The reaction N-H* + Hf(NMe2)4 → N-Hf(NMe2)3* + HNMe2 (Hf(NMe2)4 = tetrakis(dimethylamido)hafnium) on NH-covered TiN(111) with one group on every site that the next nitrogen layer would occupy (0.93 nm² supercell, gas pressure 10 Pa) was studied in transition-state theory on optB88-vdW//r2SCAN+rVV10 (remark: r2SCAN+rVV10 missed its lab check on sticking probabilities; crowded by its periodic images), where its Arrhenius parameter Ea for the rate constant from the adsorbed state at 250 °C equals 0.74 eV, its log10 of the surface reaction rate constant relative to the adsorbed state, k in s⁻¹, T = 250 °C equals 3.5 and its log10 of the reaction probability per surface collision at 250 °C equals -6.9. Within transition-state theory on optB88-vdW//r2SCAN+rVV10, the reaction MoCl5 → MoCl4* + Cl* at a full inhibitor layer of butanal (bound by butanal → C4H7O* + ½ H2; 3.8 per nm²), less one molecule per cell, on pristine Ru(0001) (1.57 nm² supercell, gas pressure 10 Pa) (remark: not checked against measurements; from a constrained structure, not a true saddle; the inhibitors move aside, over an unknown barrier; with estimated vibrations) is found to have an Arrhenius parameter Ea for the rate constant from the adsorbed state at 400 °C of 0.24 eV, a log10 of the surface reaction rate constant relative to the adsorbed state, k in s⁻¹, T = 400 °C of 11.4, a log10(k_−1/s⁻¹) for the reverse step at 400 °C of 11.6 and a log₁₀ of the forward reaction rate per surface site (s⁻¹) at 400 °C, back reaction ignored of 4.1. Within transition-state theory on optB88-vdW//r2SCAN+rVV10, the reaction [C4H10O3P]H* + HfCl4 → [C4H10O3P]HfCl3* + HCl at a full inhibitor layer of butylphosphonic acid (bound by BuPO3H2 + OH* → PC4H10O3* + H2O; 3.3 per nm²) on a-HfO₂ with a surface OH coverage of 6.7 per nm² (1.19 nm² supercell, gas pressure 10 Pa) (remark: not checked against measurements; an unconfirmed saddle; one patch of a glass that a learned potential made; with estimated vibrations) is found to have an Arrhenius parameter Ea for the rate constant from the adsorbed state at 250 °C of 0.48 eV, a log10 of the surface reaction rate constant relative to the adsorbed state, k in s⁻¹, T = 250 °C of 8.5, a log10(k_−1/s⁻¹) for the reverse step at 250 °C of 11.7 and a log10 of the reaction probability per surface collision at 250 °C of 0.0. Within transition-state theory on optB88-vdW//r2SCAN+rVV10, the reaction [CH3S]* + MoO2Cl2 → Cl* + [CH3S]MoO2Cl at a full inhibitor layer of methanethiol (bound by MeSH + OH* → CH3S* + H2O; 4.5 per nm²), less one molecule per cell, on amorphous Al2O3 with 7.2 OH per nm² (1.11 nm² cell, gas at 10 Pa) (remark: not checked against measurements; one patch of a glass that a learned potential made; the slab has a lower form; with estimated vibrations) is found to have an Arrhenius parameter Ea for the rate constant from the adsorbed state at 400 °C of 1.09 eV, a log10 of the surface reaction rate constant relative to the adsorbed state, k in s⁻¹, T = 400 °C of 5.6, a log10(k_−1/s⁻¹) for the reverse step at 400 °C of 6.7, a log10 of the first-order rate constant for desorption of the gaseous product in s⁻¹ at 400 °C of 12.9 and a log10 of the reaction probability per surface collision at 400 °C of -3.2. The reaction O-H* + Ru(PhEt)(Et-chd) → O-Ru(PhEt)(Et-chd·H)* (Ru(PhEt)(Et-chd) = (1-ethyl-1,4-cyclohexadiene)(ethylbenzene)ruthenium) at a full inhibitor layer of butylphosphonic acid (bound by BuPO3H2 + OH* → PC4H10O3* + H2O; 0.7 per nm²) on methylated amorphous SiO₂ with 2.8 × 10¹⁴ Si-CH₃/cm² and 1.4 × 10¹⁴ OH/cm² (SiOCH model) (1.45 nm² supercell, gas pressure 10 Pa) was studied in transition-state theory on HSE06-D3(BJ)//r2SCAN+rVV10 (remark: not checked against measurements; one patch of a glass that a learned potential made; the slab may have a lower form; with estimated vibrations), where its Arrhenius parameter Ea for the rate constant from the adsorbed state at 250 °C equals 2.02 eV, its log10 of the surface reaction rate constant relative to the adsorbed state, k in s⁻¹, T = 250 °C equals -6.9, its log10(k_−1/s⁻¹) for the reverse step at 250 °C equals 5.7 and its log₁₀ of the forward reaction rate per surface site (s⁻¹) at 250 °C, back reaction ignored equals -13.0. The reaction MoF6 → MoF5* + F* at a full inhibitor layer of butanethiol (bound by BuSH → C4H9* + S* + ½ H2; 2.7 per nm²) on pristine W(110) (1.48 nm² supercell, gas pressure 10 Pa) was studied in transition-state theory on r2SCAN+rVV10 (remark: not checked against measurements; a higher saddle may lie on the way; an unconfirmed saddle; its electronic state is in doubt; the inhibitors move aside, over an unknown barrier; with estimated vibrations), where its Arrhenius parameter Ea for the rate constant from the adsorbed state at 400 °C equals 0.26 eV, its log10(A / s⁻¹) for the reaction from the adsorbed state at 400 °C equals 13.2, its log10 of the surface reaction rate constant relative to the adsorbed state, k in s⁻¹, T = 400 °C equals 11.3, its log10(k_−1/s⁻¹) for the reverse step at 400 °C equals 10.0 and its log₁₀ of the forward reaction rate per surface site (s⁻¹) at 400 °C, back reaction ignored equals 4.1. Within transition-state theory on HSE06-D3(BJ)//r2SCAN+rVV10, the reaction Si-H* + SiMe3(NMe2) → Si-NMe2* + SiHMe3 (SiMe3(NMe2) = (dimethylamino)trimethylsilane) on β-Si₃N₄(0001) surface terminated with 6.0 Si-H and 6.0 NH groups per nm² (1.50 nm² supercell, gas pressure 10 Pa) (remark: r2SCAN+rVV10 missed its lab check on sticking probabilities; with estimated vibrations) is found to have an Arrhenius parameter Ea for the rate constant from the adsorbed state at 250 °C of 2.14 eV, a log10 of the surface reaction rate constant relative to the adsorbed state, k in s⁻¹, T = 250 °C of -10.4, a log10(k_−1/s⁻¹) for the reverse step at 250 °C of -7.9 and a log10 of the reaction probability per surface collision at 250 °C of -22.4. The reaction MoO2Cl2 → MoO2Cl* + Cl* at a full inhibitor layer of trimethoxy(propyl)silane (bound by Si(nPr)(OMe)3 → SiC6H15O3* + ½ H2; 1.8 per nm²) on pristine Pt(111) (1.67 nm² supercell, gas pressure 10 Pa) was studied in transition-state theory on r2SCAN+rVV10 (remark: not checked against measurements; from a constrained structure, not a true saddle; the top may be a constrained point on the way into the layer; with estimated vibrations), where its Arrhenius parameter Ea for the rate constant from the adsorbed state at 400 °C equals 0.08 eV, its log10(A / s⁻¹) for the reaction from the adsorbed state at 400 °C equals 13.1, its log10 of the surface reaction rate constant relative to the adsorbed state, k in s⁻¹, T = 400 °C equals 12.5, its log10(k_−1/s⁻¹) for the reverse step at 400 °C equals 6.0 and its log₁₀ of the forward reaction rate per surface site (s⁻¹) at 400 °C, back reaction ignored equals 3.5.